Calculated properties

B2GP-PLYP-D3(BJ)//ωB97X-D3(BJ) gives the gas-phase ion-pair formation e⁻ + ZnCl(dmp) → Zn(dmp)⁺ + Cl⁻ + e⁻ (dmp: 3-dimethylaminopropyl) (remark: not checked against measurements) a 0 K thermochemical limit for the reaction of 6.95 eV.
CCSD(T)//ωB97X-D3(BJ) predicts that the gas-phase dissociative ionization e⁻ + ReO(NH2) → ReO⁺ + NH2 + 2 e⁻ (remark: not checked against measurements; some of this molecule's thresholds have a large triples correction; a ground state's spin is unsure) has a 0 K thermochemical limit for the reaction of 12.58 eV.